First-principles data

Compound & Space group & System & Theory & Result \\
\hline
beta-indium(II) selenide & - & uniaxial [11-20] strain of +1%, laterally clamped & rVV10 & strain energy 0.546 meV atom⁻¹; σ (uniaxial, tension positive) 0.571 GPa \\
Ag$_{3}$TaSSe$_{3}$ & R3m, #160 & (0001) plane strained biaxially by -0.75% & rev-vdW-DF2 & strain energy 0.248 meV atom⁻¹; mean in-plane stress (negative in compression) -0.180 GPa \\